Simulation summary

* tetragonal BaTiO₃ (P4mm, tetragonal), interstitial Au (Auᵢ): DD-RSH-CAM (remark: the perfect host is probably unstable at 0 K; a lower state may be missing; spin-orbit coupling matters here, and is left out; less sure for a partly filled d or f shell; this method missed its lab check) transition level ε(3+/+) measured from the VBM 2.74 eV, transition level ε(3+/+) measured down from the CBM 1.57 eV
* near-interface Si vacancy, SiO₂ on relaxed (001) Si₀.₅Ge₀.₅, 1.8 Å into the Si0.5Ge0.5 from interface 2, at a site bonded to 1 Ge + 1 O + 2 Si: TASK (remark: one site in one model; not converged with the cell's size; the same calculation in HSE06 missed its lab check) defect transition level (0/-1) above EV of Si₀.₅Ge₀.₅ 0.10 eV, defect transition level (-1/-2) above EV of Si₀.₅Ge₀.₅ 0.65 eV